Computed values

Crystal & Space group & System & Theory & Remark & Result \\
\hline
gas-phase dissociation InCl(OEt) → InCl + OEt & - & - & CCSD(T)//ωB97X-D3(BJ) & not checked against measurements; a structure keeps a stray imaginary mode & bond dissociation energy at 0 K 1.05 eV \\
rhombohedral BaTiO3 & R3m & interstitial Cr, in the growth that favours it most, with chemical potentials relative to the elements of 0 eV for Cr & r2SCAN with HSE06 band edges & a lower state may be missing; an unsure finite-size correction; not checked against measurements & formation energy with Fermi level at valence band top (charge +6) -6.92 eV; formation energy with Fermi level at valence band top (charge +5) -6.50 eV \\
gas-phase reaction SiH3(OtBu) → SiH3(OH) + Me2C=CH2 & - & - & PBE0-D3(BJ) & - & magnitude of the transition state's imaginary frequency 1301 cm-1; C-H distance in the transition state (breaking bond) 1.249 Å; O-C distance in the transition state (breaking bond) 2.182 Å; O-H distance in the transition state (forming bond) 1.414 Å \\
H-transfer step from adsorbed BH$_2$N(CH$_3$)$_2$ to the Mo(321) surface, BH$_2$N(CH$_3$)$_2$* → BHN(CH$_3$)$_2$* + H* & - & - & harmonic transition-state theory on optB88-vdW//rev-vdW-DF2 & the same calculation in rev-vdW-DF2 missed its lab check on barriers & log10 of the forward rate constant in s⁻¹ (200 °C) 11.1; log10 of the forward rate constant in s⁻¹ (300 °C) 11.5; log10 of the forward rate constant in s⁻¹ (400 °C) 11.8; log10 of the backward rate constant in s⁻¹ (300 °C, per site at unit coverages) 7.0; log10 of the reaction probability per collision from the gas (300 °C) 0.0 \\
bare Mo(110) versus amorphous Si$_3$N$_4$ with 4.3 NH$_2$ and 4.3 NH per nm² & - & initial uptake of bis(tert-butylimido)bis(dimethylamido)molybdenum after the inhibitor acetylacetone (enol) (100 Pa; a layer with a one-molecule gap in each cell wherever it stays), precursor pressure of 10 Pa & transition-state theory on rev-vdW-DF2//r2SCAN+rVV10 (no better than guessing on published processes) & this method missed its lab check on sticking probabilities; first steps on ideal surfaces, not a film's selectivity; one patch of a glass that a learned potential made; the limits are for a further step that takes 1 s or no time; the slab has a lower form; this approach missed its lab check on selectivity; uptake on Mo(110) may be too low & lower limit of log10 of the uptake rate on Mo(110) over that on Si3N4 (350 °C) -13.8; upper limit of log10 of the uptake rate on Mo(110) over that on Si3N4 (350 °C) -11.9 \\
aqueous [Hf(H2PO2)(OH)3(H2O)2] & - & octahedral, singlet, ligand bound by 1 O; ligand, in any protonation state: hypophosphite & ωB97M-V/SMD//B3LYP-D4 with 12 explicit outer waters & - & total intrinsic atomic orbital charge on the outer waters 0.00 e \\
hydroxylated wurtzite ZnO(0001), with 5.6 bridging OH per nm² & - & reaction OH* + EtSH → SEt* + H2O (surface group's replacement), 1.08 nm² cell & HSE06-D3(BJ)//r2SCAN+rVV10 & not checked against measurements; the polar slab has an unscreened field; the product isn't quite the equation's & reaction energy (from the separated reactants to the separated products) -0.91 eV; reaction energy (from the separated reactants to the adsorbed products, before desorption) -1.97 eV; desorption energy of the gaseous product 1.06 eV \\
iridium & Fm$\bar{3}$m & suspended 0.82 nm diameter [110]-oriented nanowire, 10 atoms per period & r2SCAN & magnetic here, unlike the bulk, perhaps spuriously & mean change in bond length on relaxing from the ideal cut -2.2 %; largest distance between nuclei across the wire 6.9 Å \\
amorphous In$_2$O$_3$ (a-In$_2$O$_3$) & - & O atom (bonded to 3 In; to 4 In without the defect; 1.65 Å from the defect) at an O vacancy (charge +2; the missing O was bonded to 4 In; nearest metals In at 1.9 Å, In at 2.3 Å, In at 2.6 Å, In at 2.8 Å and In at 3.0 Å) & r2SCAN & such values missed their lab check; a learned potential made the glass & quadrupole coupling C_Q of ¹⁷O 3.35 MHz; field-gradient asymmetry η 0.62 \\
ScF3(100) at its fivefold site & - & reaction Sc* + F* + HI(g) → ScI* + HF(g) at a top Sc atom (originally bonded to 5 F), 1.62 nm² cell & rev-vdW-DF2//r2SCAN+rVV10 & not checked against measurements & reaction energy of the ligand's uptake 0.13 eV \\
potassium–niobium neutral-atom pair in isolation & - & different orbitals for different spins, lowest state found & scalar-relativistic CCSD(T) & less sure, as one determinant describes the pair poorly; unlike r2SCAN's & net number of unpaired spins (2 Å apart) 4; net number of unpaired spins (2.2 Å apart) 4; net number of unpaired spins (2.4 Å apart) 4; net number of unpaired spins (2.6 Å apart) 4 \\
bare Cu(111) compared with AlN(0001) terminated on its top Al atoms by NH$_2$ (three sites in four) and NH$_3$ (one site in four) & - & initial uptake of Hf(NO3)4 with no inhibitor, precursor pressure of 10 Pa & transition-state theory on r2SCAN+rVV10 (no better than guessing on published processes) & this method missed its lab check on sticking probabilities; first steps on ideal surfaces, not a film's selectivity; this approach missed its lab check on selectivity; uptake on AlN may be too high; uptake on Cu(111) may be too high & log10 of the uptake rate on Cu(111) over that on AlN (150 °C) 18.7; log10 of the uptake rate on Cu(111) over that on AlN (250 °C) 16.4; log10 of the uptake rate on Cu(111) over that on AlN (350 °C) 14.7 \\
amorphous Si$_3$N$_4$ with surface densities of 4.3 NH$_2$ and 4.3 NH per nm² & - & MoCl5 adsorbed on a full inhibitor layer of 1,2-ethanedithiol (bound by ethanedithiol + NH2* → C2H5S2* + NH3; 3.4 per nm²), less one molecule per cell,, surface cell area 1.16 nm², p = 10 Pa & transition-state theory on r2SCAN+rVV10 & not checked against measurements; one patch of a glass that a learned potential made; the reference layer relaxed to a lower form; the slab has a lower form; with estimated vibrations & log10 of the equilibrium fractional coverage by the intact molecule, ignoring reactions (400 °C) -4.0 \\
4H-SiC(0001), with one H on each top Si atom & - & O atom (in HO2; bonded to O, and to Si of the surface; accepting an H bond from O) of reacted O3 (split into OH (with H from the slab, on Si) and HO2 (with H from the slab, on Si)), coverage 1.02 per nm² & r2SCAN ΔSCF on r2SCAN+rVV10 geometries & other products may be lower; less sure, as electrons probably drifted into a level that the hole pulls down & core-level O 1s binding energy (from the vacuum level of the adsorbate-free surface, calibrated to one measured line) 538.17 eV \\
an extra Na atom in amorphous AlN & - & charge +1, mean over cells & DD-PBE0 on r2SCAN geometries & not checked against measurements; a learned potential made the glass; a lower path may be missing & barrier to migrate 10 Å from its lowest site 3.14 eV \\
loss of one H atom from adsorbed CHC to the surface, forming C2* and H*, on Si-terminated CoSi$_2$(111) & - & - & harmonic transition-state theory on r2SCAN+rVV10//rev-vdW-DF2 & the same calculation in rev-vdW-DF2 missed its lab check on barriers & log10 of the forward rate constant in s⁻¹ (200 °C) -1.0; log10 of the forward rate constant in s⁻¹ (300 °C) 1.5; log10 of the forward rate constant in s⁻¹ (400 °C) 3.3; log10 of the backward rate constant in s⁻¹ (300 °C, per site at unit coverages) 4.4 \\
amorphous HfO2 with 6.7 OH per nm² & - & reaction O-H* + SiMe2(nBu)(NMe2) → O-SiMe2(nBu)* + HNMe2 (SiMe2(nBu)(NMe2) = butyl(dimethylamino)dimethylsilane), 1.19 nm² cell & rev-vdW-DF2//r2SCAN+rVV10 & r2SCAN+rVV10 missed its lab check on barriers; one patch of a glass that a learned potential made & transition-state energy (relative to the separated reactants) -0.18 eV \\
near-interface oxygen vacancy in a-HfO$_2$/a-InGaZn$_4$O$_7$ & - & 6.6 Å into the amorphous InGaZn4O7 from interface 2, total charge +2, reaction: H in the O vacancy + H on a nearby anion → the vacancy + H2 & r2SCAN + harmonic transition-state theory & one path at one site in one model; only H's modes are counted; no tunnelling; not checked against measurements & kinetic isotope effect on the forward rate, hydrogen over deuterium (at 125 °C) 2.5; kinetic isotope effect on the forward rate, hydrogen over deuterium (at 400 °C) 1.9; kinetic isotope effect on the reverse rate, hydrogen over deuterium (at 125 °C) 1.5; kinetic isotope effect on the reverse rate, hydrogen over deuterium (at 400 °C) 1.6 \\
diamond cubic Si & Fd-3m & interstitial Y, net spin 0 μB at charge +3 and 1 μB at charge +2 & DD-r2SCAN & - & mass-weighted displacement ΔQ between the charge states (+3/+2) 0.80 amu^½ Å; largest displacement of an atom between the charge states (+3/+2) 0.04 Å \\
Ga-Sb bond-breaking step in wet etching of GaSb (modeled by the GaCl$_2$(H$_2$O)-SbH$_2$ cluster) by liquid water & - & 3 extra explicit H2O, pure water, hydrolysis reaction & LC-ωPBE-D3(BJ)/SMD//B3LYP-D4 & this method missed its lab check; includes the metal's uptake of water; the metal may hold too few waters & Gibbs energy of the reactant complex relative to the separated reactants (25 °C) -5.7 kJ/mol; Gibbs energy of the first transition state relative to the separated reactants (H transfer, 25 °C) 72.3 kJ/mol; Gibbs energy of the intermediate relative to the separated reactants (with the bond whole and no new group other than water on the metal, 25 °C) 38.6 kJ/mol; Gibbs energy of the second transition state relative to the separated reactants (Ga-Sb breaks, 25 °C) 59.7 kJ/mol; Gibbs energy of the product complex relative to the separated reactants (25 °C) 2.4 kJ/mol \\
wurtzite GaN & P63mc & Os on Ga's site, net spin 1 μB at charge +2 and 0 μB at charge +1 & r2SCAN + one-dimensional multiphonon theory with HSE06 coupling & from an extrapolated curve; other routes probably dominate; such values missed their lab check badly, and real capture can be far faster & direct multiphonon capture cross-section at 300 K (hole capture at charge +1) 6.7e-21 cm² \\
ruthenium & P6$_3$/mmc & oxygen diffusing interstitially & RPBE on rescaled r2SCAN geometries & the same calculation in r2SCAN missed its lab check on diffusivities; reaching this path from the most stable site may cost more & migration barrier for diffusion along [001] (without zero-point energy) 0.99 eV; migration barrier for diffusion along [001] (with zero-point energy from r2SCAN) 0.96 eV \\
one Ag atom on free-standing monolayer 1H-WSe2 with two neighbouring empty Se columns & - & - & HSE06+rVV10 on r2SCAN+rVV10 geometries & the same calculation in r2SCAN+rVV10 missed its lab check & binding energy (at its deepest site, against the free atom, positive if bound) 2.71 eV; energy relative to the free atom (at the transition state for passing through) -0.81 eV; energy relative to an adatom on the pristine sheet (at its deepest site) -2.10 eV; energy relative to an adatom on the pristine sheet (at the transition state for passing through) -0.21 eV \\
aqueous reaction Si(NH$_2$)$_3$-NHSiH$_3$ + OH⁻ (Si–N scission, SiN_x cluster model) & - & with 3 extra explicit water molecules and 1 M etchant, via an associative route other than the lowest route identified & ωB97M-V/SMD//B3LYP-D4 & this method missed its lab check; ωB97M-V's Si-N barriers are far below those from measured etch rates & Gibbs energy barrier at 25 °C (largest rise from the reactants or any minimum reached first) 69.6 kJ/mol \\